DFT results

ordered Hf<sub>0.25</sub>Ti<sub>0.75</sub>S<sub>2</sub> in R-3m by r2SCAN => E<sub>f</sub> -1.57 eV atom⁻¹
InGa3As3Sb in Amm2 by r2SCAN => lattice parameter along the a axis 4.166 Å, b-axis length 8.344 Å, c lattice constant 11.79 Å
ScRhAu<sub>2</sub> intermetallic in I-4m2 by PBEsol => DOS within ~0.2 eV of E<sub>F</sub> 0.427 states/eV per atom, mean Fermi velocity ⟨v<sub>F</sub>⟩ 4.797 10⁵ m/s, Voigt–Reuss–Hill shear modulus 64.76 GPa, Young's modulus E in the Hill approximation 172.5 GPa, elastic modulus C<sub>11</sub> 219.9 GPa, elastic modulus C<sub>12</sub> 147.1 GPa
RbAlPH in P63mc, (11-20) surface, 9.9 Å film by HSE06 => ionization potential 3.85 eV
VMo<sub>2</sub> intermetallic in P2<sub>1</sub>/m by HSE06 => DOS within ~0.2 eV of E<sub>F</sub> 0.489 states/eV per atom
Ca2Ir3RhP4 in C222, S substituting for P (site 1 of 3), 1 in 12 by r2SCAN => ΔE<sub>sub</sub> 0.73 eV
MgCd<sub>2</sub>Cu intermetallic in Fmmm by MS0 => DOS within ~0.4 eV of E<sub>F</sub> 0.265 states/eV per atom
ZnSr<sub>2</sub>PAs in P2<sub>1</sub>/m by r2SCAN+rVV10 => hole conductivity effective mass (directional harmonic mean) 0.219 m_e
Sr<sub>2</sub>MgIn<sub>7</sub> intermetallic in P-4m2 by r2SCAN+D3(BJ)-ATM+SOC => DOS within ~0.4 eV of E<sub>F</sub> 0.266 states/eV per atom
ZnGeO<sub>3</sub> ilmenite, substitutional Ta impurity at the Zn site (Ta<sub>Zn</sub>), 1 in 8 by PBEsol => ΔE<sub>sub</sub> 0.61 eV
cesium palladium sulfide (Cs<sub>2</sub>PdS<sub>2</sub>) in Cmc2<sub>1</sub> by HSE06 => calculated largest energy gap near the Fermi level 2.219 eV, calculated ε(lowest unoccupied) − ε(highest occupied) 2.219 eV
scandium indium aluminum nitride (Sc<sub>3</sub>In<sub>2</sub>AlN<sub>6</sub>) in Pmm2, neutral In monovacancy (V<sub>In</sub>) (site 1 of 2), 48-atom cell by r2SCAN (remark: doubtful: the moment doesn't fit the electron count, so bands are partly filled on this k-mesh) => net μ<sub>spin</sub> per cell 1.285 Bohr magnetons, largest local spin magnetic moment μ<sub>spin</sub> 0.119 Bohr magnetons
CaPt<sub>3</sub>Al<sub>2</sub> intermetallic in P6/mmm by r2SCAN+SOC (remark: doubtful: it includes the strain energy of another functional's geometry) => E<sub>f</sub> -1.09 eV atom⁻¹
Ni<sub>2</sub>La<sub>2</sub>AsP in P-6m2, neutral Ni monovacancy (V<sub>Ni</sub>) (next to 3 P), 24-atom cell by PBEsol => DOS within ~0.4 eV of E<sub>F</sub> 0.555 states/eV per atom
Mg8Ag6AlGa in I4/mmm by HSE06 (remark: doubtful: the cell and its end members may not have kept one structure) => ΔE<sub>mix</sub> vs. P4/mmm Mg<sub>4</sub>Ag<sub>3</sub>Ga and P4/mmm Mg<sub>4</sub>Ag<sub>3</sub>Al 1.615 meV/atom
manganese nickel arsenide (MnNi<sub>14</sub>As) in P4/mmm, neutral Ni monovacancy (V<sub>Ni</sub>) (site 3 of 5), 32-atom cell by HSE06 => net μ<sub>spin</sub> per cell 27.87 Bohr magnetons, largest local spin magnetic moment μ<sub>spin</sub> 3.928 Bohr magnetons
BeSiP<sub>2</sub> in I-42d by PBEsol => compression modulus 98 GPa
hafnium tin selenide (Hf<sub>2</sub>SnSe<sub>6</sub>), substitutional vanadium impurity at the Sn site in a sheet, 1 in 4 by r2SCAN => ionization potential 6.05 eV
AlB2P2As in C2, (100) surface, 5.1 Å film by LDA => ionization potential 5.15 eV
Ba2Au3Zn4Sn in C222, neutral Zn-on-Au antisite (4-fold site), 30-atom cell by PBEsol => DOS within ~0.4 eV of E<sub>F</sub> 0.491 states/eV per atom
tetragonal CdCu<sub>2</sub>GeSe<sub>4</sub>, substitutional Al impurity at the Ge site (Al<sub>Ge</sub>), 1 in 4 by LDA (remark: doubtful: it includes the strain energy of another functional's geometry) => ΔE<sub>sub</sub> -1.39 eV
LaAuAsH in P3m1 by r2SCAN+rVV10 => average volume per atom 18.6 Å^3/atom
YTi<sub>2</sub>Pd<sub>9</sub> intermetallic in P4/mmm, neutral Y-on-Pd antisite (Y<sub>Pd</sub>) (site 3 of 4), 24-atom cell by PBEsol => DOS within ~0.4 eV of E<sub>F</sub> 0.452 states/eV per atom
In<sub>4</sub>GeS<sub>3</sub> in Pmmn by vdW-DF-cx => DOS within ~0.4 eV of E<sub>F</sub> 0.233 states/eV per atom
TiV2MoN4 in P3m1, Ta substituting for Mo, 1 in 4 by HSE06 => DOS within ~0.4 eV of E<sub>F</sub> 0.261 states/eV per atom
Zn<sub>2</sub>HgSe<sub>2</sub>Te in P3m1 by r2SCAN+rVV10 => hole conductivity effective mass (directional harmonic mean) 0.139 m_e
Au<sub>4</sub>Cu<sub>2</sub>Li<sub>2</sub>Zn intermetallic in C2/m by PBEsol => DOS within ~0.4 eV of E<sub>F</sub> 0.267 states/eV per atom, Voigt–Reuss–Hill shear modulus 32.38 GPa, Young's modulus E in the Hill approximation 88.72 GPa, ω<sub>max</sub>(Γ) of the simulation cell 392.1 cm-1, ΔE<sub>mix</sub> vs. C2/m Au<sub>4</sub>Cu<sub>2</sub>Zn<sub>3</sub> and C2/m Au<sub>4</sub>Cu<sub>2</sub>Li<sub>3</sub> -10.76 meV/atom, Poisson's ratio (Hill) 0.370
Na2LaRuO6 in I4/mmm by PBEsol => calculated E<sub>g</sub> 0.00 eV
Cd<sub>3</sub>S<sub>2</sub>Te(10-10) surface in P6<sub>3</sub>mc, 7.4 Å film by PBEsol => ionization potential 5.16 eV
AlBiS2 in P2/c, (001) surface, 11.8 Å film by rev-vdW-DF2 (remark: doubtful) => work function 4.61 eV
NiPt intermetallic in C2/m, substitutional Ag impurity at the Ni site (Ag<sub>Ni</sub>) (next to 4 Ni and 8 Pt), 1 in 16 by MACE-MPA-0 (machine-learned potential) => ΔE<sub>sub</sub> 0.61 eV
Ta4ZnGaC2 in P-6m2, (11-20) surface, 4.6 Å film by r2SCAN+SOC => work function 3.80 eV